Computed values

* trigonal CoGaNi2Ti2 in P-3m1, trigonal: r²SCAN volume per atom 13 Å³/atom
* rhombohedral BiIn2Te in R-3m, rhombohedral: r2SCAN+rVV10 volume per atom 30 Å³/atom